| Compound | System | Functional | Remark | Shortest Rh-Rh bond distance [Å] | Maximum Rh–Rh bond length [Å] | Interatomic distance of the Rh-In bond (substrate to adsorbate) [Å] |
|---|---|---|---|---|---|---|
| clean Rh(111) | surface Rh atom (bonded to 9 Rh, and to In of the adsorbate; level with the adsorbate-free surface's top heavy atom; one of 3 alike) beside the adsorbed product of the step InMe3 → InMe2* + Me*, coverage 1.01 per nm² | r2SCAN+rVV10 | the product may have lower forms | 2.63 | 2.73 | 2.76 |